{"formula": "Ta2O5", "sg": "Cmmm", "case": "neutral P interstitial, 28-atom cell, from the pure elements", "xc": "DFT-PBEsol", "E_f [eV]": 2.66}
{"formula": "γ-TiAl", "sg": "P4/mmm", "case": "Sc substituting for Al, 1 in 16", "xc": "HSEsol", "electronic DOS in a window of about ±0.4 eV centered on the Fermi energy [states/eV per atom]": 0.642}
{"formula": "Zr2FeAl3", "sg": "R-3m, No. 166", "case": "Sc(Zr), 1/8 substitution", "xc": "DFT-PBEsol", "electronic DOS in a window of about ±0.4 eV centered on the Fermi energy [states/eV per atom]": 0.941, "near-E_F spin polarization [%]": -9.64, "total magnetic moment per cell [μB]": 5.904, "largest on-site spin moment [μB]": 1.766}
{"formula": "Ti4AuC2Sb", "sg": "P-6m2, No. 187", "case": "(11-20) facet, d_slab = 6.2 Å", "xc": "DFT-HSE06", "calculated energy gap [eV]": 0.00}
{"formula": "inverse spinel LiAl5O8", "case": "O(i)^{0}, supercell size: 56 atoms, reference: pure elements", "xc": "DFT-PBEsol", "remark": "doubtful: the cell isn't fully relaxed", "E_f [eV]": 2.67}
{"formula": "La6Co2Pd", "sg": "P-31m, No. 162", "case": "(11-20) facet, d_slab = 3.5 Å", "xc": "HSE12s", "calculated energy gap [eV]": 0.00}
{"formula": "GaBN2", "sg": "P3m1", "case": "(11-20) surface, 5.7 Å film", "xc": "AM05", "remark": "doubtful: it includes the strain energy of another functional's geometry", "surface energy per unit area [J m-2]": 0.52}
{"formula": "MoSCl3", "sg": "P-1, No. 2", "xc": "HSE06+D3(BJ)", "calculated widest band gap in the vicinity of the Fermi level [eV]": 2.418, "calculated gap between the highest occupied and lowest unoccupied levels [eV]": 2.418, "largest on-site spin moment [μB]": 0.892}
{"formula": "BeTl2GeTe4", "sg": "I-42m, No. 121", "case": "(001) facet, d_slab = 9.8 Å", "xc": "HSEsol", "electron affinity (EA) [eV]": 4.50}
{"formula": "CaCl2 (calcium chloride)", "case": "(101)-oriented film, film thickness ~14 Å", "xc": "DFT-PBEsol", "E_vac − E_VBM [eV]": 7.25}
{"formula": "ordered Mg0.75Hg0.25Se", "sg": "P-43m, No. 215", "case": "Tl(Hg), 1/4 substitution", "xc": "SevenNet-0 (machine-learned potential)", "substitution energy [eV]": -0.18}
{"formula": "NbAu4Ag", "sg": "P4/mmm", "case": "(110) surface, 8.1 Å film", "xc": "DFT-r2SCAN", "nearest-neighbor distance averaged over all atoms [Å]": 2.840, "geometric slab thickness excluding atomic radii [Å]": 6.295, "shortest interatomic contact [Å]": 2.788}